{"formula": "CoSi2", "sg": "Fm-3m", "case": "tungsten interstitial adjacent to a cobalt vacancy defect (W_i–Vac_Co), in a hole beside the vacant site", "xc": "DFT (PBEsol)", "remark": "not checked against measurements", "formation energy relative to that of off-center W on Co's site [eV]": -0.41, "formation energy relative to the most stable W site in the extreme Co-rich limit, where a native defect has zero formation energy [eV]": 1.25, "formation energy relative to the most stable W site in the extreme Si-rich limit, where a native defect has zero formation energy [eV]": 0.39, "ΔEf relative to the most stable W site (midpoint chemical potentials) [eV]": 0.82}